Formula, Theory, Remark, "Defect formation energy in the neutral charge state, W-rich limit, α-Sn reference [eV]", "Defect formation energy in the neutral charge state, Se-rich limit, α-Sn reference [eV]"
substitutional defect Sn_Se in an unsupported 2H-WSe2 sheet one monolayer thick, rev-vdW-DF2, "a lower bound, as the guest's own compounds aren't counted; not checked against measurements", 2.13, 2.87